First-principles data

compound; system; functional; remark; result
the reaction AlH(CH3)2* → AlH(CH3)* + CH3* on Al-terminated RuAl(100) precovered with 11.2 CO per nm²; 1.07 nm² cell; harmonic transition-state theory on RPBE//rev-vdW-DF2; "the layer rearranges into a higher form than its reference, and a lower one may exist; the barrier may be too low, as DFT didn't follow the whole path"; log10 of the reaction probability per collision from the gas (300 °C, if the layer doesn't block it) -35.7
In-Ga-O in the amorphous phase (In:Ga at. ratio 3:1); "In atom (bonded to 4 O; 3.92 Å from the defect) at interstitial H (charge -1; as H on metal; nearest metals In at 1.8 Å, In at 2.1 Å, In at 2.3 Å, In at 2.8 Å and In at 3.5 Å)"; r2SCAN; "such values missed their lab check, which had only other elements; a learned potential made the glass; usually not the lowest form at this charge"; "quadrupole coupling C_Q of ¹¹⁵In -284 MHz; field-gradient asymmetry η 0.41"
fluorine-passivated Si(100)-2×1 surface with one fluorine atom on each dimer atom; etch step (*Si)2(*SiF)Si• + SF4(g) → (*Si)2(*SiF)SiF + SF3(g) (the dangling bond taking F from SF4), 1.18 nm² cell; r2SCAN+rVV10; -; "zero-point correction to the activation barrier (from the adsorbed state) -0.03 eV; zero-point correction to the transition-state energy (relative to the separated reactants) -0.02 eV; zero-point correction to the adsorption energy before reaction 0.01 eV"
amorphous In-Ga-Zn-O (In:Ga:Zn = 2:3:1); O atom (bonded to 2 In and 1 Zn at 1.98 to 2.11 Å), defect-free, quenched sample 8; LAK on r2SCAN geometries; "such values missed their lab check; a learned potential made the glass; the sign means little, as η is near 1"; quadrupole coupling C_Q of ¹⁷O 4.78 MHz
Ir(111) (clean); "band of the skeletal bend at CH bonded to two C and Ru (mixed with the antisymmetric Ru-C stretch of CH bonded to two C and Ru; the lower in wavenumber of 2 such; 2 modes per cell) at the reacting site after the step RuCp2 → Ru(C5H5)* + C5H5*, 1.0 nm² cell"; r2SCAN+rVV10; the product may have lower forms; share of the named motion in the band 75 %
surface reaction *HF → *F + *H on the Ru(0001) surface already carrying 11.8 fluorine atoms per nm²; 1.02 nm² cell; rev-vdW-DF2; "not checked against measurements; an adsorbed state may be short-lived"; reaction energy (each species adsorbed separately) 1.11 eV
gaseous NiClBr; name: bromochloronickel; binary-encounter-Bethe (BEB) theory on G0W0 levels//ωB97X-D3(BJ); not checked against measurements; "peak total electron-impact ionization cross section 10.2 Å²; electron energy at the peak of the ionization cross section 77 eV"
O on N's site with added H near the interface of Si3N4 on the polar faces of Al0.25Ga0.75N; 4.1 Å into the Al0.25Ga0.75N from interface 1, the metal face, (0001), of Al0.25Ga0.75N against Si3N4; HSE06; "one site in one model; a metastable level; the passivant doesn't stay bonded at the defect; this method missed its lab check"; transition level above valence band of Al0.25Ga0.75N (+1/0) 1.38 eV
amorphous In-Ga-Zn-O (In:Ga:Zn = 1:3:6); "O atom (bonded to 4 Zn; 3.17 Å from the defect) at interstitial H (charge -1; as a hydroxyl; nearest metals Zn at 2.2 Å, Zn at 2.4 Å, Ga at 2.4 Å, Zn at 2.7 Å and Zn at 2.8 Å)"; r2SCAN; "such values missed their lab check; a learned potential made the glass; metals trap two of the electrons, and in HSE06 such forms are almost never as stable as charge +1; includes a lasting rearrangement of the glass"; "quadrupole coupling C_Q of ¹⁷O -1.95 MHz; field-gradient asymmetry η 0.75"
monoclinic zirconia; vanadium-on-Zr substitution, net spin 1 μB at charge 0 and 2 μB at charge -1; HISS; this method missed its lab check; "transition level above valence band (0/-1) 2.63 eV; transition level below conduction band (0/-1) 3.51 eV"
CH2CHCH adsorbate on Rh(100); -; rev-vdW-DF2; -; "net Bader charge on the adsorbate -0.29 e; work function change on adsorption (one adsorbate per 1.16 nm²) -0.48 eV; highest harmonic wavenumber of the adsorbate 3016 cm-1"
baddeleyite-type hafnium oxide; Ta–N defect pair (Ta_Hf–N_i), in its lowest form at each charge; r2SCAN; "the pair may not be bound; not checked against measurements"; "transition level above valence band (+2/0) 1.41 eV; pressure coefficient of the transition level's height above the valence band (+2/0) 21 meV/GPa; pressure coefficient of the transition level's depth below the conduction band (+2/0) -16 meV/GPa"
gas-phase abstraction Ta((CH3)3CN)(N(CH3)2)3 + OH → Ta(CH3C(CH2)(CH3)N)(N(CH3)2)3 + H2O; -; r2SCAN-D4//ωB97X-D3(BJ); the same calculation in ωB97M-V missed its lab check on activation energies; activation enthalpy at 298 K (from separated reactants, doublet path) -38.6 kJ/mol
the reaction Al(CH3)3* → Al(CH3)2* + CH3* on Al-terminated Al3Ta(110) precovered with 3.6 N(CH3)2 per nm²; 1.4 nm² cell; optB88-vdW//rev-vdW-DF2; "the same calculation in rev-vdW-DF2 missed its lab check on clean surfaces' barriers; the saddle has no imaginary mode on a rigid slab; the layer rearranges into a higher form than its reference, and a lower one may exist; the barrier may be too low, as DFT didn't follow the whole path; the saddle is mainly another motion than the bond's breaking"; energy of the transition state relative to the gas-phase reactant 0.19 eV
Sb-doped cubic SrTiO3 (Pm-3m) with 3.7% of the Ti sites substituted (6.2×10²⁰ cm⁻³); periodic array of neutral dopants, at the undoped r2SCAN lattice, no spin-orbit coupling; r2SCAN; "the same calculation in HSE06 missed its lab check; forms that distort the whole host were lower"; "optical effective mass (undoped host with as many electrons in rigid bands) 0.714 m_e; unscreened plasma energy (undoped host with as many electrons in rigid bands) 1.10 eV"
Ce-substituted Pca2₁ HfO2, 12.5% of cation sites; (111) film at +2% biaxial strain, one quasi-random Hf28Ce4O64 cell, lowest unconstrained path found for polarization reversal in 32 formula units; r2SCAN; not checked against measurements; switching barrier 34.3 meV per formula unit